Compound & Symmetry & Theory & Result \\
\hline
Ba$_{4}$Sn$_{2}$Bi$_{5}$ & #10 & r²SCAN+rVV10 & plasma frequency 3.44 eV; rms Fermi velocity 6.04 ×10⁵ m/s; resistivity times mean free path 27.5 ×10⁻¹⁶ Ω m²; lowest plasma frequency 2.31 eV; highest plasma frequency 4.02 eV; resistivity times mean free path along best axis 21.7 ×10⁻¹⁶ Ω m² \\
Tl$_{8}$NpS$_{6}$ & #148 & r²SCAN+rVV10 & volume 29.0 Å³/atom \\
Hf$_{3}$Pd$_{12}$Cu & #123 & DFT-r2SCAN & plasma frequency 3.44 eV; rms Fermi velocity 4.14 ×10⁵ m/s; resistivity times mean free path 20.9 ×10⁻¹⁶ Ω m²; lowest plasma frequency 2.31 eV; highest plasma frequency 3.89 eV; resistivity times mean free path along best axis 17.3 ×10⁻¹⁶ Ω m² \\
CeCrHN$_{2}$ & P4/mmm, #123 & DFT-r2SCAN & hole mass (in the ab plane) 4.1 m_e \\
La$_{3}$Y$_{13}$O$_{24}$ & #1 & DFT-HSE06 & computed least direct gap 5.42 eV; computed band gap with spin-orbit coupling 5.31 eV \\
CsAgUTe$_{3}$ & #63 & DFT-HSE06 & computed least direct gap 1.69 eV \\
PdAu$_{2}$Bi$_{4}$ & #12 & r²SCAN+rVV10 & states at the Fermi level per eV per atom of its element (Pd 4d) 0.29; states at the Fermi level per eV per atom of its element (Au 5d) 0.12; states at the Fermi level per eV per atom of its element (Bi 6s) 0.040; states at the Fermi level per eV per atom of its element (Bi 6p) 0.64 \\
LiGeBr$_{3}$ & #161 & r²SCAN+rVV10 & electron mass (in the ab plane) 1.1 m_e; electron mass (along c) 0.82 m_e \\